PBE+U gives Gd₂Rh₁₅Ga₂C₃ [R3̄m] a net magnetization of 0.6 μB/atom.